First-principles data

According to r2SCAN, a neutral Y vacancy in Y2WOs3Si4 [C222] has a change in net spin moment caused by a single vacancy of 0.00 μB.

According to r2SCAN+U, a neutral Sn vacancy in Na9Ni5Sn5O19 [P1] has a change in net spin moment caused by a single vacancy of 0.00 μB.

At the r2SCAN level, a neutral oxygen vacancy in tetragonal Ba$_8$ScHf$_3$Ta$_4$O$_{24}$ [P4/mmm] shows a change in net spin moment caused by a single vacancy of 0.00 μB.

According to r2SCAN, a neutral oxygen vacancy in tetragonal ThTiO$_4$ [I4$_1$/a] has a change in net spin moment caused by a single vacancy of 0.00 μB.

According to r2SCAN, a neutral platinum vacancy in cubic TaPtAl [F$\bar{4}$3m] has a change in net spin moment caused by a single vacancy of 0.00 μB.

At the r2SCAN level, a neutral selenium vacancy in rhombohedral MgSc$_2$HfSe$_6$ [R3] shows a change in net spin moment caused by a single vacancy of 0.49 μB.

According to r2SCAN, a neutral oxygen vacancy in cubic Sc$_3$InO$_6$ [Ia$\bar{3}$] has a change in net spin moment caused by a single vacancy of 0.00 μB.

According to r2SCAN+rVV10, a neutral silver vacancy in monoclinic CsAgHfTe$_3$ [P2$_1$/m] has a change in net spin moment caused by a single vacancy of 0.00 μB.

According to r2SCAN, a neutral Zn monovacancy (V(Zn)) in RbK6Li5Ba5Zn6GeF36 [No. 8] has a change in net spin moment caused by a single vacancy of 0.00 μB.

At the LDA level, a neutral C vacancy in TiV2C2 [R-3m] shows a change in net spin moment caused by a single vacancy of 0.00 μB.

At the r2SCAN+rVV10 level, a neutral Bi vacancy in bismuthinite (Bi2S3) [Pnma] shows a change in net spin moment caused by a single vacancy of 1 μB.

At the r2SCAN level, a neutral S vacancy in Ca3Y2S6 [C2/m] shows a change in net spin moment caused by a single vacancy of 0.00 μB.

At the r2SCAN level, a neutral Pt vacancy in Pt5In3 [R3m] shows a change in net spin moment caused by a single vacancy of 0.00 μB.

At the r2SCAN level, a neutral cobalt vacancy in orthorhombic CoRu [Pmma] shows a change in net spin moment caused by a single vacancy of 2.06 μB.

At the r2SCAN+rVV10 level, a neutral silver vacancy in orthorhombic Tl$_4$Ag$_3$AuTi$_2$Te$_8$ [P222] shows a change in net spin moment caused by a single vacancy of 0.00 μB.

At the r2SCAN level, a neutral Co vacancy in Co21Cu6Al25Ge2 [Pmmm] shows a change in net spin moment caused by a single vacancy of -1.08 μB.

At the r2SCAN level, a neutral copper vacancy in orthorhombic Ca$_3$CuAu$_6$Ge$_4$ [Imm2] shows a change in net spin moment caused by a single vacancy of 0.00 μB.

According to r2SCAN, a neutral selenium vacancy in monoclinic Cu$_2$GaAlSe$_2$S$_2$ [C2] has a change in net spin moment caused by a single vacancy of 0.00 μB.

At the r2SCAN level, a neutral nitrogen vacancy in tetragonal SrHfAsN [P4/nmm] shows a change in net spin moment caused by a single vacancy of 0.00 μB.

According to r2SCAN, a neutral Se vacancy in K3BaSc4AsSe7 [Cm] has a change in net spin moment caused by a single vacancy of 0.00 μB.

According to r2SCAN, a neutral silver vacancy in orthorhombic Na$_4$AgAsSe [Imma] (remark: unsure) has a change in net spin moment caused by a single vacancy of 0.00 μB.

At the r2SCAN level, a neutral iron vacancy in cubic FeCo$_3$Ga$_4$ [Im$\bar{3}$m] shows a change in net spin moment caused by a single vacancy of -0.87 μB.

At the r2SCAN level, a neutral magnesium vacancy in tetragonal Mg$_5$PdCd$_4$Si$_{10}$P$_{20}$ [I$\bar{4}$] shows a change in net spin moment caused by a single vacancy of 1.25 μB.

At the r2SCAN+rVV10 level, a neutral yttrium vacancy in rhombohedral CaY$_2$Te$_4$ [R$\bar{3}$m] shows a change in net spin moment caused by a single vacancy of 2.94 μB.